| Crystal | System | Functional | Average boron–chlorine bond length [angstrom] | Average boron–nitrogen bond length [angstrom] | Nearest B–B distance between neighbouring molecules [angstrom] | Shortest non-bonded B...H distance between molecules [angstrom] | Shortest non-bonded C...B distance between molecules [angstrom] |
|---|---|---|---|---|---|---|---|
| solid C3H9B3Cl3N3 (SMILES CN1B(Cl)N(C)B(Cl)N(C)B1Cl) | molecular solid, space group: P-1, formula units per primitive cell: 4 | rev-vdW-DF2 | 1.789 | 1.434 | 3.36 | 2.79 | 3.38 |